Computed values

We ran HSE06@PBE on Ba<sub>3</sub>SrNb<sub>2</sub>O<sub>9</sub> [P-3m1] and found that its computed band gap is 4.9 eV.